DFT results

clean bixbyite In₂O₃(111) surface, surface In atom (bonded to 5 O, and to F of the adsorbate; 0.8 Å below the adsorbate-free surface's top heavy atom; one of 2 alike) beside reacted F2 (split into 2 × F (on In)), at a coverage of 0.56/nm² by r²SCAN ΔSCF on r²SCAN+rVV10 geometries (remark: its lab check passed, but had no case like this; its calibration, in a metal, may not carry over; other products may be lower) → binding energy Eb of the indium 3d5/2 level with respect to the vacuum level of the surface without adsorbates (calibrated to one measured line) 449.31 eV